Calculated properties

## Be2SnGeBi4 (space group I-4, no. 82)
MACE-MPA-0 (machine-learned potential) results
volume: 29.6 Å³/atom

## CeCu2Si2 (space group I4/mmm, no. 139)
MS2 results
theoretical band gap: 0.00 eV
lab value: band gap 0 eV (a metal, no gap)

## HfMoSn2Se8 (space group C2/m, no. 12), biaxial ε∥ = -1.5%, (010) plane
r²SCAN+rVV10 results
density of states within about 0.4 eV of the Fermi level: 0.366 states/eV per atom
spin polarisation near the Fermi level: 43.04 %
largest spin moment on one atom: 1.725 μB
energy relative to the unstrained cell: 2.970 meV/atom
mean in-plane stress, positive in tension: -1.266 GPa

## Al3BP4 (space group R3m, no. 160)
hybrid DFT (HSE06) results
theoretical smallest direct gap: 1.995 eV